First-principles data

α″-Fe8N; DFT (r2SCAN); NN Fe–N separation 1.84 Å; nearest-neighbour Fe–Fe distance 2.44 Å
NaPbCuO4 (Imma); DFT (r2SCAN); electron effective mass mn* (density of states) 13 m_0; effective density of states for electrons at T = 300 K 1.2e+21 per cm³; energy distance from the lowest conduction band to the next 0.00 eV; effective mass of holes 1.5 m_0; valence-band density-of-states effective mass 3.6 m_0; VB effective density of states at 300 K 1.7e+20 per cm³
K2AuAs (Cmcm); r2SCAN+rVV10 shifted to the HSE06 gap; n∞ 2.68; high-frequency dielectric constant 7.19; optical constant n at 589 nm 3.46; long-wavelength refractive-index anisotropy 0.637; 589 nm birefringence 1.260; direct absorption onset at α = 1 μm⁻¹ 2.04 eV
Ca2Co2SiC (Immm); DFT (r2SCAN); n(Co 3d) per atom summed over filled states 8.0; EF-referenced center of mass of the occupied Co 3d partial DOS -1.81 eV; n(Si 3p) per atom summed over filled states 3.4; EF-referenced center of mass of the occupied Si 3p partial DOS -2.99 eV; n(C 2p) per atom summed over filled states 3.6; EF-referenced center of mass of the occupied C 2p partial DOS -3.36 eV
Y3MnGaS7 (P63); DFT (r2SCAN); elastic shear modulus 37.9 GPa; modulus of elasticity in tension 94.4 GPa; ν 0.25; mass density 4.09 g/cc; incompressibility K 62.2 GPa; universal anisotropy index A^U 0.08
Ca2Ir3Ga9 (C2/c); DFT (r2SCAN); N_3d(EF) of Ca in states/(eV·Ca atom) 0.37; N_5d(EF) of Ir in states/(eV·Ir atom) 0.38; N_4s(EF) of Ga in states/(eV·Ga atom) 0.036; N_4p(EF) of Ga in states/(eV·Ga atom) 0.25
Mg2NbN3 (Cmc21); DFT (r2SCAN); E_form -1.20 eV atom⁻¹
EuAg4In8 (I4/mmm); DFT (r2SCAN); highest spin moment in any atom-centred sphere 6.93 μ_B
Ca4Al3Ge (Pmm2); DFT (r2SCAN); average Bader volume per Ca atom 16.4 Å3; average Bader volume per Al atom 37.0 Å3; average Bader volume per Ge atom 42.9 Å3
CsNdP4O12 (P21); hybrid DFT (HSE06) (remark: 4f levels left out); computed energy gap 7.17 eV
C21H14N2OS (P-1); hybrid DFT (HSE06); computed minimum direct band gap 3.63 eV; bandgap calculated with spin–orbit coupling (SOC) 3.59 eV
PbPtTeO6 (P-31c); DFT (r2SCAN); C11 228 GPa; C12 121 GPa; C13 69.7 GPa; C33 113 GPa; C44 42.1 GPa; C15 11.9 GPa
Hf4MnCo3 (Pmmm); DFT (r2SCAN); NN Hf–Mn separation 2.70 Å; NN Hf–Co separation 2.73 Å
Li4HP5O15 (P-1); DFT (r2SCAN); average Bader volume per Li atom 3.2 Å3; average Bader volume per H atom 1.1 Å3; average Bader volume per P atom 2.8 Å3; average Bader volume per O atom 15.4 Å3
LaScAg2Sn2 (P3m1); DFT (r2SCAN); bulk resistivity times mean free path along the axis where the product is largest 124 ×10⁻¹⁶ Ω m²
Na (P63/mmc); DFT (r2SCAN); interband imaginary permittivity ε″ at 0.5 eV 0.31; interband imaginary permittivity ε″ at 0.75 eV 0.43; interband imaginary permittivity ε″ at 1 eV 0.34; interband imaginary permittivity ε″ at 1.25 eV 0.23; interband imaginary permittivity ε″ at 1.5 eV 0.14; interband imaginary permittivity ε″ at 2 eV 0.09